With transition-state theory on ωB97M-V//r2SCAN+rVV10, we obtain for bis(ethylcyclopentadienyl)ruthenium adsorbed on a full inhibitor layer of aniline (bound by aniline → C6H6N* + H*; 1.7 per nm²) on amorphous HfO₂ with no terminating surface groups (cell footprint 1.19 nm², gas pressure set to 10 Pa) (remark: not checked against measurements; crowded by its periodic images; one patch of a glass that a learned potential made; with estimated vibrations) a lg θ_eq for molecular adsorption at 250 °C, with no reactions considered of -3.8.

With transition-state theory on r2SCAN+rVV10, we obtain for the reaction Ru(acac)2(CO)2 → Ru(acac)(CO)2* + acac* (Ru(acac)2(CO)2 = bis(acetylacetonato)dicarbonylruthenium) on pristine (100) surface of TiN (cell footprint 1.78 nm², gas pressure set to 10 Pa) (remark: this method missed its lab check on sticking probabilities; from a constrained structure, not a true saddle; the adsorbed molecule has a nearly broken bond; with estimated vibrations) a log10 of the net rate per site in s⁻¹ at 150 °C, ignoring competing reactions of -34.1, a log10 of the net rate per site in s⁻¹ at 250 °C, ignoring competing reactions of -25.5, a log10 of the net rate per site in s⁻¹ at 350 °C, ignoring competing reactions of -19.6 and a log10 of the net rate per site in s⁻¹ at 450 °C, ignoring competing reactions of -15.4.